Calculations on the reaction O-H* + Ru(dmpd)2 → O-Ru(dmpd)* + Hdmpd (Ru(dmpd)2 = bis(2,4-dimethylpentadienyl)ruthenium) on methylated amorphous SiO2 as a model for SiOCH, with 2.8 Si–CH3 nm⁻² and 1.4 OH nm⁻² (in-plane cell area 1.45 nm², pressure of the gas 10 Pa) with transition-state theory on ωB97M-V//r2SCAN+rVV10 (remark: r2SCAN+rVV10 missed its lab check on sticking probabilities; one patch of a glass that a learned potential made; the saddle may be that of another motion; the slab may have a lower form) yield a base-10 logarithm of the per-site net rate in s⁻¹ at 150 °C, assuming no competing reactions of -6.3, a base-10 logarithm of the per-site net rate in s⁻¹ at 250 °C, assuming no competing reactions of -5.2, a base-10 logarithm of the per-site net rate in s⁻¹ at 350 °C, assuming no competing reactions of -4.5 and a base-10 logarithm of the per-site net rate in s⁻¹ at 450 °C, assuming no competing reactions of -3.9.